DFT results

trigonal ditantalum nitride (Ta2N) (P-3m1), unsupported Ø 0.81 nm nanowire with [2-1-10] axial orientation, made, 12 atoms per repeat, as Ta8N4 / r2SCAN (remark: this method missed its lab check on elements' work functions; magnetic here, unlike the bulk, perhaps spuriously) / work function: 4.23 eV
S-covered Cu(100) at a coverage of 7.9 S atoms/nm², starting from the clean surface, 1.01 nm² cell / rev-vdW-DF2//r2SCAN+rVV10 (remark: r2SCAN+rVV10 missed its lab check on level shifts) / work function: 5.81 eV / change in work function from the unmodified surface: 1.05 eV
an adlayer of MoO3 on Mo(321), 1.11 nm² cell / rev-vdW-DF2 / work function (0.9 per nm²): 4.62 eV / mean Bader charge per adsorbate (0.9 per nm²): -1.62 e / work function (3.6 per nm²): 5.20 eV / mean Bader charge per adsorbate (3.6 per nm²): -1.67 e / work function (7.2 per nm²): 6.11 eV / mean Bader charge per adsorbate (7.2 per nm²): -1.08 e
CoSi (P213), free-standing 0.76 nm thick (111) film, 12 atomic layers, unlike faces with the top one Co-terminated and cut 0.71 Å above the next Si layer, with 3 H atoms/nm² adsorbed in an ordered layer on the top face / RPBE on rescaled r2SCAN geometries (remark: this method missed its lab check on elements' work functions) / work function (mean of the top and bottom faces): 4.66 eV
cubic nickel (Ni) (Fm-3m), freestanding 0.69 nm thick membrane with (100) surface orientation, made, 4 atomic layers / PBEsol (remark: this method missed its lab check on elements' work functions) / work function: 5.04 eV
Cl-covered Pd(100) at a coverage of 9.9 Cl atoms/nm², starting from the clean surface, 1.21 nm² cell / r2SCAN+rVV10 (remark: its electronic state is in doubt; r2SCAN+rVV10's magnetism here may be an artefact; this method missed its lab check on level shifts) / work function: 6.34 eV / change in work function from the unmodified surface: 1.21 eV
orthorhombic Ru2Si (Pnma), freestanding 0.8 nm thick membrane with (010) surface orientation, made, 4 atomic layers / RPBE on rescaled r2SCAN geometries (remark: this method missed its lab check on elements' work functions) / work function: 4.63 eV
tetragonal titanium aluminide (TiAl) (P4/mmm), freestanding 2.95 nm thick membrane with (110) surface orientation, made, indices of the four-atom cell, 21 atomic layers, both faces Al-terminated / RPBE on rescaled r2SCAN geometries (remark: this method missed its lab check on elements' work functions) / work function: 4.06 eV
ZrN(100) surface carrying 9.5 adsorbed chlorine atoms per nm², with no adsorbates beforehand, 0.84 nm² cell / rev-vdW-DF2//r2SCAN+rVV10 / work function: 6.04 eV / change in work function from the unmodified surface: 3.32 eV
NiSi(010) (Pnma, b < a and b < c) with 3.5 N atoms per nm² adsorbed on the clean surface, 1.13 nm² cell / r2SCAN+rVV10 (remark: a rebuilt layer, which a real surface needn't reach; the starting surface has a lower form) / work function: 4.81 eV / change in work function from the unmodified surface: 0.03 eV
tetragonal copper dialuminide (CuAl2) (I4/mcm), freestanding 1.12 nm thick membrane with (101) surface orientation, made, 18 atomic layers, both faces Al-terminated and cut 0.34 Å above the next Cu layer, with 4.3 N atoms/nm² adsorbed in an ordered layer on the top face / PBEsol on rescaled r2SCAN geometries (remark: this method missed its lab check on elements' work functions; partly reconstructed from the ideal cut) / work function (mean of the top and bottom faces): 4.43 eV
adlayer of vtms on Al/Cu-terminated η2-CuAl(001) (axes b < c < a), 1.48 nm² cell, vtms: vinyltrimethylsilane, SiC5H12 / rev-vdW-DF2 / work function (2.7 per nm²): 4.44 eV / mean Bader charge per adsorbate (2.7 per nm²): -1.31 e
cubic gold (Au) (Fm-3m), freestanding 1.19 nm thick membrane with (111) surface orientation, made, 5 atomic layers, with 6.8 O atoms/nm² adsorbed in an ordered layer on the top face / r2SCAN (remark: this method missed its lab check on elements' work functions; partly reconstructed from the ideal cut; the adsorbed layer is unstable against desorbing as molecules) / work function (mean of the top and bottom faces): 5.65 eV
TaAs (I41md), free-standing 1.17 nm thick (001) film, 8 atomic layers, unlike faces with the top one Ta-terminated, with 8.4 H atoms/nm² adsorbed in an ordered layer on the top face / PBEsol on rescaled r2SCAN geometries (remark: this method missed its lab check on elements' work functions) / work function (mean of the top and bottom faces): 5.18 eV
Br-covered Ru(10-10) at a coverage of 6.5 Br atoms/nm², starting from the clean surface, 0.92 nm² cell / RPBE//r2SCAN+rVV10 (remark: r2SCAN+rVV10 missed its lab check on level shifts; r2SCAN+rVV10's magnetism here may be an artefact) / work function: 4.47 eV / change in work function from the unmodified surface: -0.10 eV
cubic AlOs (Pm-3m), unsupported Ø 0.59 nm nanowire with [100] axial orientation, made, 6 atoms per repeat, as Al3Os3 / PBEsol on rescaled r2SCAN geometries (remark: this method missed its lab check on elements' work functions) / work function: 4.30 eV
an adlayer of CoCp on Co/Si-terminated CoSi2(110), 1.62 nm² cell / rev-vdW-DF2 / work function (2.5 per nm²): 4.16 eV / mean Bader charge per adsorbate (2.5 per nm²): -0.19 e / work function (3.1 per nm²): 4.08 eV / mean Bader charge per adsorbate (3.1 per nm²): -0.16 e / work function (3.7 per nm²): 4.09 eV / mean Bader charge per adsorbate (3.7 per nm²): -0.16 e
H-covered Nb(110) at a coverage of 9.8 H atoms/nm², starting from the clean surface, 0.92 nm² cell / rev-vdW-DF2//r2SCAN+rVV10 (remark: r2SCAN+rVV10 missed its lab check on level shifts) / work function: 4.59 eV / change in work function from the unmodified surface: -0.13 eV
Os (P63/mmc), free-standing 0.65 nm thick (0001) film, 3 atomic layers, with 7.7 O atoms/nm² adsorbed in an ordered layer on the top face / RPBE on rescaled r2SCAN geometries (remark: this method missed its lab check on elements' work functions) / work function (mean of the top and bottom faces): 5.22 eV
Pt (Fm-3m), free-standing 1.13 nm thick (111) film, 5 atomic layers, with 7.5 H atoms/nm² adsorbed in an ordered layer on the top face / PBEsol (remark: this method missed its lab check on elements' work functions) / work function (mean of the top and bottom faces): 5.72 eV
initially bare Ag(111), after adsorbing 4.6 N per nm², 0.86 nm² cell / RPBE//r2SCAN+rVV10 (remark: a rebuilt layer, which a real surface needn't reach; r2SCAN+rVV10 missed its lab check on level shifts) / work function: 4.53 eV / change in work function from the unmodified surface: 0.26 eV
ScAl (Pm-3m), free-standing 1.32 nm diameter [100] nanowire, 24 atoms per repeat, as Al12Sc12 / r2SCAN (remark: this method missed its lab check on elements' work functions; magnetic here, unlike the bulk, perhaps spuriously) / work function: 3.61 eV
initially bare cubic TaN(100), after adsorbing 2.6 H per nm², 0.77 nm² cell / RPBE//r2SCAN+rVV10 (remark: r2SCAN+rVV10's magnetism here may be an artefact; the starting surface has a lower form) / work function: 3.88 eV / change in work function from the unmodified surface: 0.93 eV
one Nb atom on free-standing monolayer 1T-TiS2 with one S vacancy in the upper face, where it lands from above, in a periodic sheet of 47 atoms / r2SCAN+rVV10 / work function (on the atom's side): 5.13 eV